formula	case	theory	max. bond angle Cl-Mo-O [degrees]	smallest Cl–Mo–S bond angle [degrees]	max. bond angle Cl-Mo-S [degrees]	bond angle ∠(O–Mo–O) [degrees]	smallest O–Mo–S bond angle [degrees]	max. bond angle O-Mo-S [degrees]
gaseous MoO2Cl2(SMe2)	name: dichloro(dimethyl sulfide)dioxomolybdenum	ωB97X-D3(BJ)	123	77	167	109	83	85